Q: What does PW91 give for the (11-20) surface of Ga2CO (space group P3m1) (8.3 Å film)?
A: The DOS within ~0.2 eV of EF is 0.096 states/eV per atom.